Computed values

Mo2S2SeTe (Cm), 2D sheet, 2 monolayers
functional: r2SCAN+D3(BJ)
remark: doubtful
electron affinity: 4.93 eV

AlIn4P2Sb3(100) slab (C2), film 9.7 angstroms in thickness
functional: PBEsol+D3
ionization potential: 4.22 eV

Al2AsBP2 (P3m1)
functional: HSE
calculated widest gap near the Fermi level: 1.977 eV
calculated gap between filled and empty levels: 1.977 eV

In3AsS2 (Immm), neutral As vacancy, 30-atom cell
functional: HSE
density of states within about 0.4 eV of the Fermi level: 0.207 states/eV per atom

Cu9AlIn2 (Immm)
functional: HSE
calculated band gap: 0.00 eV

Cs4O4Rh(010) slab (C2/m), film 9.9 angstroms in thickness
functional: HISS
ionization potential: 5.02 eV

δ-Al3Pd2, Cu on the Pd site (Cu_{Pd}), 1 out of 18
functional: GGA-PBEsol
density of states within about 0.4 eV of the Fermi level: 0.236 states/eV per atom

As2CuO2Y2Zn (P-4m2), Ga on the Zn site (Ga_{Zn}), 1 out of 4
functional: HSE
substitution energy: -0.29 eV

GaSn2Bi (I-42d), (110) surface, 6.8 Å film
functional: WC
remark: doubtful: it includes the strain energy of another functional's geometry
surface energy: 0.51 J/m²

Hf4Nb2Al3C3 (C2/c), neutral C interstitial, 24-atom cell
functional: GGA-PBEsol
density of states within about 0.4 eV of the Fermi level: 0.376 states/eV per atom

rock-salt tin selenide
functional: HSE12s
calculated gap between filled and empty levels: 0.021 eV

C11b Cr2Al (I4/mmm)
functional: r²SCAN
lattice constant a: 2.929 Å
lattice constant c: 8.635 Å
experiment: a = 3.005, c = 8.648 Å (C11b)